crystal & space group & system & functional & fractional four-phonon contribution to the inverse lifetime of heat-carrying phonons at 600 K from Boltzmann transport theory at the r2SCAN level [%] & phonon MFP at 50% of cumulative κ$_L$ at 600 K from the Boltzmann transport equation with r2SCAN [nm] \\
\hline
ZrAsTe & No. 71 & temperature: 600 & r²SCAN+rVV10 & 7.2 & 23.3 \\